## Zr3SnO8 in Pmmm
DD-r2SCANH with spin-orbit coupling results
bandgap difference (lowest direct − fundamental, DD-r2SCANH): 0.00 eV

## SnBrF in Pnma
DD-r2SCANH with spin-orbit coupling results
bandgap difference (lowest direct − fundamental, DD-r2SCANH): 0.08 eV

## BiB2S4 in P4/nnc
DD-r2SCANH with spin-orbit coupling results
bandgap difference (lowest direct − fundamental, DD-r2SCANH): 0.08 eV

## MgZn₄O₅ in Cmc2₁
DD-r2SCANH with spin-orbit coupling results
bandgap difference (lowest direct − fundamental, DD-r2SCANH): 0.00 eV

## MgBeSiO4 in Cmcm
DD-r2SCANH results
bandgap difference (lowest direct − fundamental, DD-r2SCANH): 0.00 eV

## YZrO₃ in C2
DD-r2SCANH with spin-orbit coupling results
bandgap difference (lowest direct − fundamental, DD-r2SCANH): 0.05 eV

## KNbS₂ in R3m
DD-r2SCANH with spin-orbit coupling results
bandgap difference (lowest direct − fundamental, DD-r2SCANH): 0.34 eV

## Ba₃Y₄O₉ in R32
DD-r2SCANH with spin-orbit coupling results
bandgap difference (lowest direct − fundamental, DD-r2SCANH): 0.00 eV

## SiC in P42/mnm
DD-r2SCANH results
bandgap difference (lowest direct − fundamental, DD-r2SCANH): 0.89 eV

## VOF₃ in R-3
DD-r2SCANH results
bandgap difference (lowest direct − fundamental, DD-r2SCANH): 0.00 eV

## LaNF in C2/m
DD-r2SCANH with spin-orbit coupling results
bandgap difference (lowest direct − fundamental, DD-r2SCANH): 0.18 eV

## Tl₂GeS₄ in P2₁/c
DD-r2SCANH with spin-orbit coupling results
bandgap difference (lowest direct − fundamental, DD-r2SCANH): 0.00 eV